First-principles data

Q: What does HSE06 give for an oxygen–hydrogen defect pair (O_N–H_i) in c-BN (lowest-energy configuration for each charge state) (remark: not checked against measurements)?
A: The relaxation volume in charge state 0 is 4.6 Å^3, the formation energy sensitivity to equibiaxial tensile strain in the (001) plane for the defect with charge 0, ∂E_form/∂ε is -181 meV/%, the strain sensitivity of the defect formation energy under [110] uniaxial tensile stress, signed minimum over orientations (q = 0) is -126 meV/% and the strain sensitivity of the defect formation energy under [110] uniaxial tensile stress, signed maximum over orientations (q = 0) is -57 meV/%.

Task: estimate the r²SCAN+rVV10 result for rock salt GaN with Hf on 18.8% of the cation sites and compensating vacancies on 6.25% of the cation sites (stress-free, one quasi-random Ga36Hf9N48 cell) (remark: this method missed its lab check).
Answer: E − Ewz 418.4 meV per formula unit

Q: What does r²SCAN+rVV10 give for a Br atom (bonded to Ru of the surface) of reacted Br2 (split into 2 × Br (on Ru)) on H_fcc/Ru(0001) at θ_H = 1 (θ = 0.99 nm⁻²) (remark: other products may be lower)?
A: The Br(adsorbate)-Ru(surface) bond distance is 2.67 Å and the vertical distance above the highest heavy atom of the adsorbate-free surface is 2.8 Å.

Task: estimate the r²SCAN result for interstitial N at the coincidence interface of RuAl(110) with N-terminated TiN(111) (area per solute 1.64 nm², supercell with 13:21 surface cells, rotation angle 11.3°, in-plane strains in TiN of 1.7% and -1.2%) (remark: not checked against measurements; an idealized interface, with no sites tried inside the TiN; the host has moments that may be an artifact).
Answer: ΔEFS of an interstitial solute, bulk RuAl site to RuAl fracture surface (negative if bound) -1.35 eV